formula & method & segregation energy per defect [eV] & boundary energy [J/m²] & excess volume [Å] \\
\hline
Σ7(123) grain boundary in Cu with S at interstitial site 1 in a 2-fold supercell & PET-MAD (a learned potential) & -0.62 & 0.72 & 0.567 \\
Σ9(221) grain boundary in Cu with C in hole 1 and C in hole 2 and C in hole 3 and C for its roomy atom & PET-MAD (a learned potential) & -0.955 & -2.32 & 1.35 \\